DFT results

non-crystalline Ga-Zn oxide of metal composition Ga:Zn = 1:1, O atom (bonded to 1 Ga and 3 Zn; 3.34 Å from the defect) at an O vacancy holding two H (charge +2; as one H on metal and a hydroxyl; the missing O was bonded to 2 Ga and 1 Zn; nearest metals Ga at 1.5 Å, Zn at 2.4 Å, Ga at 2.5 Å, Zn at 3.1 Å and Zn at 3.3 Å) / HSE06 on r2SCAN geometries (remark: such values missed their lab check; a learned potential made the glass) / ¹⁷O quadrupolar coupling constant C_Q: -2.96 MHz